Computed values

Sc2InN3 (I4/mmm, tetragonal), -1% equibiaxial strain in (001) by PBE → theoretical E_gap 0.55 eV
K2MgH4 (I4/mmm, tetragonal), +1.2% equibiaxial strain in (001) by PBE0@PBE → theoretical E_gap 5.25 eV